Simulation summary

| compound | case | theory | remark | result |
|---|---|---|---|---|
| iron substituting for gallium together with added hydrogen near the amorphous SiO2/amorphous InGaZnO4 interface | in the amorphous InGaZnO4, 2.6 Å away from interface 1 | r2SCAN | one site in one model; not checked against measurements | reaction energy of passivation with H2 as the atomic reservoir, E_F at midgap of amorphous InGaZnO4 (negative if exothermic) -1.59 eV |
| an N dangling bond (backed by two Si) with added H near the interface of Si3N4 on the polar faces of GaN | 5.3 Å into the amorphous Si3N4 from interface 1, the Ga face, (0001), of GaN against Si3N4 | HISS | one site in one model; a lower structure may be missing; not checked against measurements | defect passivation energy with a reservoir of H2 molecules and a mid-gap Fermi level in GaN (negative for an exothermic reaction) -2.09 eV |